Computed values

GaIn3P3As (space group Pm) was studied in B3PW91, where its calculated minimum vertical band gap equals 1.329 eV.
Mg3CrO6 (space group R3) was studied in HSE06 hybrid DFT, where its calculated minimum vertical band gap equals 2.143 eV.
Within HSE06 hybrid DFT, IrAlF6 (space group R-3) is found to have a calculated minimum vertical band gap of 4.502 eV.
CH3N3O2Se (space group P-1) (at 6 GPa) was studied in DSH, where its calculated minimum vertical band gap equals 6.752 eV.
MgV2O2F8 (space group C2/m) (+1% biaxial strain in the (001) plane) was studied in CAM-B3LYP, where its calculated minimum vertical band gap equals 8.864 eV.
Within HSE12s, a sheet of Ge2Bi2S5 (on the lattice of Ge2Bi2Se5) is found to have a calculated minimum vertical band gap of 1.196 eV.
Within r²SCAN+rVV10, C6H2Br2N2O (space group P212121) is found to have a calculated minimum vertical band gap of 2.277 eV.
Within DFT-LDA, MgCdSe2 (space group R-3m) is found to have a calculated minimum vertical band gap of 0.522 eV.